Compound, Case, Functional, Remark, Shortest bond from adsorbate Ta to surface W [Å], Shortest bond from adsorbate F to surface W [Å], Largest adsorption-induced change in Ta-F bond length [Å]
TaF₅ on the bare tungsten (110) surface, "coverage 0.88 × 10¹⁴ cm⁻², molecular state", r2SCAN+rVV10, "at best metastable, as a reacted form is lower in r2SCAN+rVV10", 2.78, 2.19, 0.133